Calculated properties

amorphous SiO2 with 4.1 OH per nm², reaction O-H* + Ru(EtCp)(dmpd) → O-Ru(EtCp)* + Hdmpd (Ru(EtCp)(dmpd) = (2,4-dimethylpentadienyl)(ethylcyclopentadienyl)ruthenium) at a full inhibitor layer of acetic acid (bound by AcOH + OH* → C2H3O2* + H2O; 3.4 per nm²), less one molecule per cell,, 1.45 nm² cell; optB88-vdW//r2SCAN+rVV10 (remark: not checked against measurements; one patch of a glass that a learned potential made; the slab has a lower form); ΔETS (vs. separated reactants) 0.29 eV; reaction barrier from the adsorbed state 1.35 eV; inhibitor-induced shift in transition-state energy (inhibited minus uninhibited surface, each at its best site) 1.12 eV; energy of the adsorbed products relative to the separated reactants -0.77 eV; ΔEr for non-interacting reactants going to non-interacting products 0.74 eV